Crystal	Symmetry	Case	Functional	Remark	Formation energy [eV]
In2GaP2As	P-3m1	neutral In-on-P antisite, 24-atom cell, from the pure elements	r2SCAN	-	0.19
PtNaCsAs₂	C2/c	v_As× defect, 30-atom cell, from the pure elements	HSE06	doubtful: it includes the strain energy of another functional's geometry	2.02
Y6SiTe3S2	C2/m	neutral Y vacancy (site 2 of 2), 36-atom cell, from the pure elements	HSE06	doubtful: it includes the strain energy of another functional's geometry	2.14
ZnHg₄CdS₆	Cm	Znᵢ× defect, 36-atom cell, from the pure elements	HSE06	doubtful: it includes the strain energy of another functional's geometry	2.62